Calculated properties

Task: estimate the r2SCAN+rVV10 result for ZrCl4 adsorbed on α-cristobalite SiO2(101) with 2.4 OSiMe3 and 2.4 OH per nm² (coverage 0.61 per nm², intact) (remark: distant slab atoms move, so it may depend on the cell's size; one of several forms of this termination).
Answer: net charge of the adsorbed species by Bader partitioning -0.02 e and change in vacuum level on adsorption 0.47 eV

Task: estimate the r2SCAN+rVV10 result for CF adsorbed on Ru(0001), with a full layer of H in fcc hollows (coverage 0.99 per nm², intact) (remark: at best metastable, as a reacted form is lower in r2SCAN+rVV10; a bond of the surface opens).
Answer: net charge of the adsorbed species by Bader partitioning -0.42 e, ΔΦ_ads 0.05 eV and adsorbate magnetic moment, Hirshfeld spin analysis, magnitude 0.00 Bohr magnetons

Task: estimate the rev-vdW-DF2 result for Mo((CH3)3CN)2(HN(CH3)2)(N(CH3)2)(NH) adsorbed on Mo/N-terminated β-Mo2N(001).
Answer: net charge of the adsorbed species by Bader analysis -1.55 e, change in work function due to adsorption of one adsorbate per 1.62 nm² -1.30 eV and highest harmonic vibrational frequency of the adsorbate 3401 cm^-1

Q: What does rev-vdW-DF2 give for Nb(CH3NCH2)(N(CH3)2)4 adsorbed on Si-terminated NbSi2(10-12)?
A: The net charge of the adsorbed species by Bader analysis is -0.86 e, the change in work function due to adsorption of one adsorbate per 2.05 nm² is -1.45 eV and the highest harmonic vibrational frequency of the adsorbate is 3075 cm^-1.

Task: estimate the r2SCAN+rVV10 result for AlCl₃/RuO₂(110), clean surface (molecular adsorption, coverage 0.85 nm⁻²) (remark: the slab's magnetism is unchecked; the slab's magnetism is probably much exaggerated).
Answer: net charge of the adsorbed species by Bader partitioning 0.46 e, ΔΦ_ads 0.91 eV and adsorbate magnetic moment, Hirshfeld spin analysis, magnitude 0.05 Bohr magnetons

Q: What does r2SCAN+rVV10 give for AlMe2Cl on clean Ta(110) (molecular adsorption, coverage 0.81 nm⁻²) (remark: at best metastable, as a reacted form is lower in r2SCAN+rVV10)?
A: The net charge of the adsorbed species by Bader partitioning is -0.64 e and the ΔΦ_ads is -0.39 eV.

Q: What does rev-vdW-DF2 give for SiHBr₂ on the silicon-terminated (021) surface of C49-phase TiSi₂ (lattice parameters a < c < b)?
A: The net charge of the adsorbed species by Bader analysis is -0.38 e, the change in work function due to adsorption of one adsorbate per 1.36 nm² is -0.01 eV and the highest harmonic vibrational frequency of the adsorbate is 1703 cm^-1.

Task: estimate the rev-vdW-DF2 result for MoCp2 adsorbed on Mo(110).
Answer: net charge of the adsorbed species by Bader analysis -1.13 e, change in work function due to adsorption of one adsorbate per 1.75 nm² -0.83 eV and highest harmonic vibrational frequency of the adsorbate 3145 cm^-1

Q: What does rev-vdW-DF2 give for SiCl₂ on the Si-terminated tetragonal MoSi₂(112) surface at an initial N coverage of 7.3 atoms/nm² (simulation cell of 1.24 nm² in the surface plane) (remark: the surface itself rearranges; the layer has a lower arrangement that the search missed; may include a further rebuilding of the surface)?
A: The net charge of the adsorbed species by Bader analysis is -0.08 e, the work-function difference between the surface with and without the adsorbate is 0.34 eV and the highest harmonic vibrational frequency of the adsorbate is 516 cm^-1.

Task: estimate the r2SCAN+rVV10 result for Hf(NMe2)4 adsorbed on bare α-MoO3(010) (molecular adsorption, coverage 0.77 nm⁻²) (remark: the gap nearly closes, so it's sensitive to the cell and method).
Answer: net charge of the adsorbed species by Bader partitioning 0.99 e, change in vacuum level on adsorption -2.16 eV and adsorbate magnetic moment, Hirshfeld spin analysis, magnitude 0.97 Bohr magnetons

Q: What does r2SCAN+rVV10 give for MgCp2 adsorbed on bare bixbyite Y2O3(111) (molecular adsorption, coverage 0.52 nm⁻²) (remark: partly dissociated, with a bond stretched by over 18%)?
A: The net charge of the adsorbed species by Bader partitioning is 0.00 e and the change in vacuum level on adsorption is 0.28 eV.

Task: estimate the r2SCAN+rVV10 result for Ta(NMe2)5 adsorbed on fluorinated monoclinic HfO2(-111), with 18.3 F per nm² (molecular adsorption, coverage 0.76 nm⁻²) (remark: the surface is metastable, as it has a lower form; a bond of the surface opens).
Answer: net charge of the adsorbed species by Bader partitioning 0.36 e and change in vacuum level on adsorption -3.62 eV

Task: estimate the rev-vdW-DF2 result for CHC adsorbed on Al/Sc-terminated Al3Sc(111).
Answer: net charge of the adsorbed species by Bader analysis -2.93 e, change in work function due to adsorption of one adsorbate per 1.16 nm² -0.18 eV and highest harmonic vibrational frequency of the adsorbate 2900 cm^-1

Q: What does r2SCAN+rVV10 give for WF₆ adsorbate on a fluorinated wurtzite-type ZnO(101̄0) slab, 11.9 F atoms/nm² (molecular adsorption, coverage 0.75 nm⁻²) (remark: the surface is metastable, as it has a lower form; at best metastable, as a reacted form is lower in r2SCAN+rVV10; a bond of the surface opens)?
A: The net charge of the adsorbed species by Bader partitioning is -0.40 e and the change in vacuum level on adsorption is 0.07 eV.

Task: estimate the rev-vdW-DF2 result for CH₂NCH* on Ni/Si-terminated NiSi(111).
Answer: net charge of the adsorbed species by Bader analysis -1.90 e, change in work function due to adsorption of one adsorbate per 1.16 nm² -0.32 eV and highest harmonic vibrational frequency of the adsorbate 3009 cm^-1

Q: What does rev-vdW-DF2 give for H/Ir(111) (EtCp precoverage 1.9 nm⁻²) (simulation cell of 1.61 nm² in the surface plane)?
A: The net charge of the adsorbed species by Bader analysis is -0.10 e, the work-function difference between the surface with and without the adsorbate is 0.05 eV and the highest harmonic vibrational frequency of the adsorbate is 2099 cm^-1.